According to r2SCAN on r2SCAN+rVV10 geometries, a C atom (in C2H6AlO; bonded to 3 H and C) of the adsorbed product of the step O-AlEt2* + H2O → O-AlEt(OH)* + C2H6 (earlier: AlEt3 monomer binds at O-H and loses Et as C2H6) on (101) surface of α-cristobalite SiO₂ with a single-silanol density of 4.9 nm⁻² (adsorbed at a surface density of 0.61 × 10¹⁴ per cm²) (remark: the product may have lower forms) has a ground-state q_Bader(C) of 0.01 e, a net Bader charge of the core-ionized carbon atom, core-hole charge included of -1.06 e and a core-hole-induced increase in the adsorbate's Bader electron count (overestimates CT) of 0.06.
According to r2SCAN on r2SCAN+rVV10 geometries, a C atom (bonded to 2 H, and to 3 Ru of the surface) of intact adsorbed CH2 on bare Ru(0001) (coverage 0.99 per nm²) has a ground-state q_Bader(C) of -0.52 e, a net Bader charge of the core-ionized carbon atom, core-hole charge included of -1.11 e and a core-hole-induced increase in the adsorbate's Bader electron count (overestimates CT) of 0.99.
According to r2SCAN on r2SCAN+rVV10 geometries, a C atom (in C2H6Ga; bonded to 3 H and Ga; one of 2 alike) of reacted GaMe3 (split into C2H6Ga (on F) and CH3 (on Al)) on amorphous Al₂O₃ bearing 7.2 fluorine atoms per square nanometer (adsorbed at a surface density of 0.90 × 10¹⁴ per cm²) (remark: one small patch, and a learned potential made the glass; the surface is metastable, as it has a lower form; other products may be lower) has a ground-state q_Bader(C) of -0.44 e, a net Bader charge of the core-ionized carbon atom, core-hole charge included of -1.24 e, a core-hole-induced increase in the adsorbate's Bader electron count (overestimates CT) of 0.09 and a CLS_max − CLS_min for C 1s over like atoms (initial state) of 0.07 eV.